alpha-Al$_{2}$O$_{3}$ (R-3c), nickel in an interstitial position (Ni$_{i}$), total magnetization (μB): 0 for q = 0, 1 for q = -1
functional: HISS
remark: one charge is never the lowest (negative U); from an extrapolated curve; such values missed their lab check
relaxation energy in charge state -1, from the equilibrium geometry of charge state 0: 1.77 eV
Huang–Rhys factor in charge state -1, starting from the geometry of charge state 0: 44

β-Ga$_{2}$O$_{3}$ (C2/m), pair made of an oxygen vacancy defect and a substitutional beryllium impurity at the gallium site (Vac$_{O}$–Be$_{Ga}$), with the Ga site 6-coordinated by O (⟨d⟩ = 2.00 Å) and the O site 3-coordinated by Ga (⟨d⟩ = 1.87 Å), net spin moment 1 μ_B at q = 0, 0 μ_B at q = -1, q = 0 metastable
functional: DD-r²SCAN
remark: one charge is never the lowest (negative U); such values missed their lab check
relaxation energy in charge state 0, from the equilibrium geometry of charge state -1: 1.37 eV
Huang–Rhys factor in charge state 0, starting from the geometry of charge state -1: 43
effective vibrational energy ħΩ of the charge 0 state along the 0/-1 configuration coordinate: 27 meV
relaxation energy in charge state -1, from the equilibrium geometry of charge state 0: 1.52 eV
Huang–Rhys factor in charge state -1, starting from the geometry of charge state 0: 39
effective vibrational energy ħΩ of the charge -1 state along the 0/-1 configuration coordinate: 34 meV